Computed values

Formula & Symmetry & System & observed & Method & Remark & Result \\
\hline
Hg2CdS3 & Cmc2_1 & - & - & PET-MAD-S 1.6 (machine-learned potential) & without LO-TO splitting & top zone-centre optical mode 287 cm^-1 \\
Al2Mg2S3Te2 & P-3m1 & - & - & r2SCAN+D3(BJ) & - & cell volume per atom 23.8 A^3/atom \\
Nb3B4(010) surface & Immm & 6.6-Å-thick slab & Nb3B4 (Immm): work function 3.88 eV (extrapolated to 0 K from linear high-temperature dependence) & r2SCAN & - & work function φ 4.43 eV \\
Ni2CuIn2 & - & (11-20) film, about 8 Å thick (on the ordered crystal's own axes), with Al for the outermost In & - & HSE06 & - & work function φ 4.39 eV \\
InCu3(100) surface & I4/mmm & 7.6-Å-thick slab & - & r2SCAN & - & γ_surf 1.28 J m-2 \\
Sc4In2O & I4/mmm & neutral Sc-on-In antisite, 35-atom cell, from the pure elements & - & PET-OMAD-S (machine-learned potential) & - & E_form 2.43 eV \\
GaScY2N & P4/mmm & Ga_N[0], periodic cell with 30 atoms & - & r2SCAN+D3(BJ) & - & N(E) within ~0.4 eV of EF 0.495 states/eV per atom \\
AlPd2Ba & R-3m & Pd_Al[0], pure-element reservoirs, 52-atom supercell & - & HSE06 & doubtful: it includes the strain energy of another functional's geometry & E_form 0.85 eV \\
Cu2CaO4 & Pmna & S_O (site 1 of 2), 6.25% S doping & - & SCAN+rVV10 & - & calculated maximum gap around the Fermi energy 1.068 eV; calculated E_gap (HOMO-LUMO) 1.068 eV \\
GaIn3P2Sb2 & Pm & Cd_In (site 1 of 3), substituted fraction x = 1/12 & - & HSE06 & - & N(E) within ~0.4 eV of EF 0.115 states/eV per atom \\
K2YBiS4 & P2/m & - & - & HSE06 & - & calculated maximum gap around the Fermi energy 2.823 eV; calculated E_gap (HOMO-LUMO) 2.823 eV \\
NiCa4O6 & R-3c & - & - & HISS & - & calculated maximum gap around the Fermi energy 3.579 eV; calculated E_gap (HOMO-LUMO) 3.579 eV \\
Si2Te2I & P-1 & ultrathin sheet, 2L & - & rVV10 & - & ionization potential 4.95 eV \\
Fe3Al2 & Fdd2 & (100) surface, 8.6 Å film & - & PBEsol & doubtful: the cells may differ in a second way, such as a distortion that only some of them made, so their differences needn't come from the stated change & N(E) within ~0.2 eV of EF 0.917 states/eV per atom; spin polarisation near the Fermi level -30.30 %; largest single-site spin moment (m_max) 2.194 Bohr magnetons \\
FeCaSrBaO6 & F-43m & Mg_Ca, substituted fraction x = 1/4 & - & HSE06 & doubtful: it includes the strain energy of another functional's geometry & energy of substitution 0.48 eV \\
IrRuSc2(110) surface & Fm-3m & 4.5-Å-thick slab & - & TM & doubtful: it includes the strain energy of another functional's geometry & γ_surf 2.31 J m-2 \\
α-AuTi & - & Na_Ti, 25% Na doping & - & revTPSS & - & N(E) within ~0.4 eV of EF 1.061 states/eV per atom \\
Al5InBa5 & P-6m2 & Sn_Al (4-fold site), substituted fraction x = 1/15 & - & r2SCAN+D3(BJ)-ATM & - & energy of substitution -0.65 eV \\
Al2InPd8(100) surface & C2/m & 12.9-Å-thick slab & - & HSE06 & - & work function φ 4.37 eV \\
GaInSTe & P-6m2 & Te_S[0], pure-element reservoirs, 32-atom supercell & - & r2SCAN+rVV10 & - & E_form 0.39 eV \\
Sn2Cs2O3 & R-3m & V_Sn[0], periodic cell with 28 atoms & - & DD-RSH-CAM & - & calculated maximum gap around the Fermi energy 2.300 eV \\
alpha-TeO2 & P4_12_12 & Hf_Te, substituted fraction x = 1/8 & - & MS2 & doubtful: it includes the strain energy of another functional's geometry & energy of substitution -6.86 eV \\
Ba2N2At(010) surface & C2/c & 8.8-Å-thick slab & - & r2SCAN & - & ionization potential 2.27 eV \\
Cr2SrK2O8 & R-3m & - & - & PBEsol & - & shear modulus (VRH average) 17.29 GPa; Hill-averaged Young's modulus 45.68 GPa; stiffness matrix element C11 59.98 GPa; stiffness matrix element C12 34.04 GPa; stiffness matrix element C13 27.81 GPa; stiffness matrix element C33 86.26 GPa \\